Calculations on S-adsorbed Nb(110) (θ = 9.8 S/nm², initially adsorbate-free surface) (0.92 nm² surface cell) with r2SCAN+rVV10 (remark: a rebuilt layer, which a real surface needn't reach; from a provisional projection) yield an average ICOHP of the intact Nb–Nb back bonds before surface modification, for a lifted surface Nb that binds 6 added S of -2.16 eV and a post-modification mean ICOHP of intact back-bonds to Nb, for lifted surface Nb bonded to 6 added S of -1.20 eV.